[TeO2(C6H4O2)(OH)2]2- (solvent: water), octahedral, singlet, ligand bound by 2 phenolic O; ligand, in any protonation state: catecholate | B3LYP-D4/C-PCM with 12 explicit outer waters | mean Te–O(phenolic) bond length 2.072 Å | average Te–O(oxo) bond length 1.880 Å | mean Te–O(hydroxo) distance 2.010 Å | number of solute–outer water hydrogen bonds with the solute as donor 2 | number of solute–outer water hydrogen bonds with the solute as acceptor 8